Computed values

Task: estimate the LDA result for zinc replacing copper (Zn_Cu) in tetragonal CuY₂Ca (space group P4/mmm, No. 123) (1 in 8) (remark: doubtful: it includes the strain energy of another functional's geometry).
Answer: substitution energy E_sub -0.26 eV

Task: estimate the OFR2 result for tetragonal Au₄Nb (space group I4/mmm, No. 139).
Answer: average DOS within approximately ±0.2 eV of the Fermi level 0.504 states/eV per atom

Q: What does LAK give for a sheet of HfMo2O8 (space group P-3m1) (2 layers)?
A: The valence band maximum below the vacuum level is 9.22 eV.

Q: What does optB86b-vdW give for the (100) tetragonal Ru₂SrSiP surface (space group I4mm, No. 107) (4.1 Å film)?
A: The work function Φ is 4.15 eV.

Task: estimate the HSE06 result for fluorine replacing oxygen (F_O) (4-fold site) in orthorhombic Cu₂CaO₃ (space group Pmmn, No. 59) (1 in 24) (remark: doubtful: the cells may differ in a second way, such as a distortion that only some of them made, so their differences needn't come from the stated change).
Answer: average DOS within approximately ±0.4 eV of the Fermi level 0.137 states/eV per atom

Task: estimate the r²SCAN result for Zr4ZnIn (space group C2/m).
Answer: a-axis lattice constant 10.67 Å, unit-cell edge length b 3.816 Å, lattice constant c 6.638 Å, D_calc 7.040 g cm⁻³, ⟨d_NN⟩ 2.972 Å and β (conventional cell) 108.0 degrees

Task: estimate the r²SCAN result for the (0001) rhombohedral lutetia surface (space group R3̄c, No. 167) (7.4 Å film).
Answer: surface energy σ 1.74 J/m^2

Q: What does PET-OMat-S (machine-learned potential) give for cadmium replacing mercury (Cd_Hg) in tetragonal ZnHgS₂ (space group P4̄m2, No. 115) (1 in 8)?
A: The substitution energy E_sub is -1.05 eV.